Fe11 Ir4 Mn1 (Pm3̄m, cubic) (+0.8% biaxial strain in the (001) plane) was studied in r2SCAN, where its magnetization M equals 2.44 μB per atom.